Task: estimate the HSE06 on r²SCAN geometries result for an O atom (bonded to 2 In and 2 Ga at 1.88 to 2.44 Å) in amorphous phase of In-Ga-Zn-O with 4:2:3 cation stoichiometry (quenched sample no. 5, free of defects) (remark: such values missed their lab check; a learned potential made the glass).
Answer: ¹⁷O quadrupole coupling constant (C_Q) 4.72 MHz

Q: What does HSE06 on r²SCAN geometries give for an O atom (bonded to 2 Ga; to 3 Ga without the defect; 3.30 Å from the defect) at interstitial H (charge -1; as a hydroxyl; nearest metals Ga at 2.2 Å, Ga at 2.7 Å, Ga at 3.0 Å, Ga at 3.2 Å and Ga at 3.3 Å) in amorphous-phase Ga₂O₃ (remark: such values missed their lab check; a learned potential made the glass; metals trap two of the electrons, and in HSE06 such forms are almost never as stable as charge +1; includes a lasting rearrangement of the glass)?
A: The ¹⁷O quadrupole coupling constant (C_Q) is 6.60 MHz.

Task: estimate the HSE06 on r²SCAN geometries result for an O atom (bonded to 3 In; to 2 In and 1 Zn without the defect; 2.71 Å from the defect) at interstitial H (charge -1; as H on metal; nearest metals Zn at 1.6 Å, In at 2.0 Å, Zn at 3.0 Å, Ga at 3.1 Å and Zn at 3.2 Å) in amorphous phase of In-Ga-Zn-O with 5:1:6 cation stoichiometry (remark: such values missed their lab check; a learned potential made the glass; usually not the lowest form at this charge).
Answer: ¹⁷O quadrupole coupling constant (C_Q) 2.99 MHz

Q: What does LAK on r²SCAN geometries give for an O atom (bonded to 2 In and 1 Ga; 3.76 Å from the defect) at interstitial H (charge +1; as a hydroxyl; nearest metals Ga at 2.3 Å, Ga at 2.3 Å, Zn at 2.5 Å, In at 2.9 Å and In at 3.0 Å) in low-density a-InGaZnO₄ (ρ = 5.53 g/cm³) (remark: such values missed their lab check; a learned potential made the glass; includes a lasting rearrangement of the glass)?
A: The ¹⁷O quadrupole coupling constant (C_Q) is 5.05 MHz.

Task: estimate the HSE06 on r²SCAN geometries result for an O atom (bonded to 2 In and 1 Ga; 3.75 Å from the defect) at interstitial H (charge +1; as a hydroxyl; nearest metals In at 2.6 Å, Zn at 2.6 Å, In at 2.7 Å, In at 2.8 Å and Ga at 3.2 Å) in amorphous phase of In-Ga-Zn-O with 4:1:1 cation stoichiometry (remark: such values missed their lab check; a learned potential made the glass).
Answer: ¹⁷O quadrupole coupling constant (C_Q) 6.22 MHz

Task: estimate the LAK on r²SCAN geometries result for an O atom (bonded to 3 Zn; to 1 In and 3 Zn without the defect; 3.46 Å from the defect) at interstitial H (charge +1; as a hydroxyl; nearest metals Zn at 2.3 Å, Zn at 2.4 Å, Zn at 2.4 Å, In at 2.5 Å and Zn at 2.6 Å) in amorphous phase of In-Ga-Zn-O with 1:1:4 cation stoichiometry (remark: such values missed their lab check; a learned potential made the glass; includes a lasting rearrangement of the glass).
Answer: ¹⁷O quadrupole coupling constant (C_Q) 2.94 MHz

Task: estimate the LAK on r²SCAN geometries result for an O atom (bonded to 3 In; 3.77 Å from the defect) at interstitial H (charge +1; as a hydroxyl; nearest metals Zn at 2.2 Å, In at 2.5 Å, In at 2.6 Å, In at 2.7 Å and In at 2.9 Å) in amorphous phase of In-Ga-Zn-O with 10:1:1 cation stoichiometry (remark: such values missed their lab check; a learned potential made the glass).
Answer: ¹⁷O quadrupole coupling constant (C_Q) 2.14 MHz

Task: estimate the HSE06 on r²SCAN geometries result for an O atom (bonded to 3 Ga; 3.99 Å from the defect) at interstitial H (charge -1; as H on metal; nearest metals Ga at 1.7 Å, Ga at 1.8 Å, Ga at 3.2 Å, Ga at 3.3 Å and Ga at 3.6 Å) in amorphous ternary oxide containing gallium and zinc in a mole ratio of 2 to 1 (remark: such values missed their lab check; a learned potential made the glass; usually not the lowest form at this charge; includes a lasting rearrangement of the glass).
Answer: ¹⁷O quadrupole coupling constant (C_Q) 4.43 MHz